crystal & case & functional & remark & result \\
\hline
Cl⁻-induced Zr–O bond scission in the ZrO$_{2}$ model cluster Zr(OH)$_{3}$-OZr(OH)$_{3}$ in water & 3 additional explicit water molecules, 1 M etchant, pathway in which the metal first binds the incoming group & LC-ωPBE-D3(BJ)/SMD//B3LYP-D4 & this method missed its lab check; the change with temperature is unreliable; the metal has fewer neighbors than in many solids, so may react far more easily than its film; the metal may hold too few waters; ωB97M-V's barriers on metals are below measured ones; forms with a further bridge, which can be much lower, were left out & log10 k (Eyring, per bond, k in s⁻¹, 80 °C, 1 M etchant) 4.8 \\
InGaZnO$_{4}$ (amorphous, low density, 5.24 g/cm³) & O atom (neighbours Zn at 1.90 Å (which has 3 O), Ga at 1.96 Å (5 O), In at 2.23 Å (5 O), In at 2.49 Å (5 O); 3.26 Å from the defect) at an O vacancy (charge +2; the missing O was bonded to 1 Ga and 2 Zn; nearest metals Zn at 2.1 Å, Zn at 3.1 Å, Zn at 3.3 Å, Zn at 3.4 Å and In at 3.4 Å) & HSE06 on r²SCAN geometries & such values missed their lab check; a learned potential made the glass; includes a lasting rearrangement of the glass & C_Q (e²qQ/h) of ¹⁷O 1.95 MHz; asymmetry η$_{Q}$ of the quadrupole coupling tensor 0.41 \\